DFT results

Formula & Space group & System & Method & Mean atomic volume [Å^3/atom] \\
\hline
tetragonal AlRu$_{2}$Ta & P4/mmm, #123 & +1.5% uniaxial strain along [100] & PET-OMAD-S (machine-learned potential) & 14.4 \\